Computed values

Formula	System	Functional	Remark	Binding energy (positive if bound) relative to interstitial H 4.8 Å into the Al0.25Ga0.75N (Fermi level at the VBM of Al0.25Ga0.75N) [eV]
a Ga dangling bond (backed by three N) with added H near the interface of SiO2 on the polar faces of Al0.25Ga0.75N	0.5 Å into the Al0.25Ga0.75N from interface 1, the metal face, (0001), of Al0.25Ga0.75N against SiO2	DFT-r2SCAN	one site in one model; a lower structure may be missing; the passivant doesn't stay bonded at the defect; the defect moves or rebonds away from this site; not checked against measurements	0.78